DFT results

Experimentally, SiO2 (amorphous) has an electron mass of 0.5 m_e (film, tunnelling effective mass, thermally grown thin oxide, Fowler-Nordheim tunnelling). GLLB-SC predicts that moganite (silica) [C2/c] (+3% uniaxial deformation along [100]) has an effective mass of electrons of 0.55 m0.
HSE06 gives Li$_2$NaTaSe$_2$S$_2$ [Fmm2] an effective mass of electrons of 0.95 m0.
As measured, As2Se3 (phase not stated) has an electron mass of 0.36 m_e. LDA predicts that As2Se3 [Pnma] has an effective mass of electrons of 0.29 m0.
mBJ predicts that M'-type lutetium tantalate ((100) biaxial strain, ε = -1%) has an effective mass of electrons of 2.58 m0.
Experiment gives unstrained CdAs2 (I4122) an electron mass of 0.2 m_e. r2SCAN gives CdAs2 [I4122] (+1.6% biaxial strain in the (100) plane, other dimensions held) an effective mass of electrons of 0.22 m0.
r2SCAN gives Cu$_4$In$_2$Al$_2$S$_6$TeSe [P1] an effective mass of electrons of 0.18 m0.
HSE06 predicts that Cs$_2$PbCl$_2$At$_2$ [I4/mmm] has an effective mass of electrons of 0.33 m0.
PBEsol predicts that Mg$_2$HfGeO$_6$ [R3] (+3.6% [0001] uniaxial strain, lateral dimensions fixed) has an effective mass of electrons of 0.42 m0.
r²SCAN+D4 predicts that C$_{14}$N$_2$H$_6$SeS [P1] has an effective mass of electrons of 0.44 m0.
r2SCAN predicts that Al$_6$N$_5$As [R3] ((0001) biaxial strain, ε = +0.5%) has an effective mass of electrons of 0.26 m0.
GAM predicts that Ba$_4$Zr$_3$O$_{10}$ [I4/mmm] (at 12 GPa) has an effective mass of electrons of 0.54 m0.
GLLB-SC gives CaIrO3-type Al2O3 [Cmcm] an effective mass of electrons of 0.41 m0.
HSE06 predicts that Mg$_2$Zn$_3$Se$_2$O$_3$ [P1] (lattice fixed to that of Mg$_2$Zn$_3$S$_2$O$_3$) has an effective mass of electrons of 0.21 m0.
PBEsol predicts that Na8Ba2Bi3Sb [Pm] (remark: doubtful: the gap is so narrow that the bands may be inverted) has an effective mass of electrons of 0.04 m0.
MS-B86bl predicts that Na$_2$Ta$_2$Se$_3$S [P3m1] has an effective mass of electrons of 0.51 m0.
WC gives Ga$_2$AlP$_3$ [Cm] (ε$_{biax}$ = +2% in the (010) plane, all other strains zero) an effective mass of electrons of 0.28 m0.
GLLB-SC gives 3R β-CuCNS (+1.6% [11$\bar{2}$0] uniaxial strain, lateral dimensions fixed) an effective mass of electrons of 0.54 m0.
r²SCAN+rVV10 predicts that C$_{24}$F$_{16}$N$_2$ [P2$_1$/c] has an effective mass of electrons of 6.23 m0.
LAK gives MoWTe$_4$ [P$\bar{6}$m2] an effective mass of electrons of 0.49 m0.
PBEsol gives Sr$_4$Sb$_2$S [I4/mmm] an effective mass of electrons of 0.28 m0.
Experiment gives unstrained CuAlS2 (I-42d) an electron mass of 0.12 m_e (single crystal, exciton reflectivity analysis). HLE17 gives CuAlS2 [P42/m] (on the lattice of CuAlSe2) an effective mass of electrons of 0.68 m0.
r2SCAN predicts that HfZrO4 [Cmmm] (+1.5% shear strain between [100] and [001]) (remark: doubtful) has an effective mass of electrons of 0.88 m0.
rev-vdW-DF2 gives PdSiSe3 [C2/m] (-1% uniaxial strain along [100]) an effective mass of electrons of 0.32 m0.
HSE06 gives lithium hexafluoroplumbate [R3] an effective mass of electrons of 1.03 m0.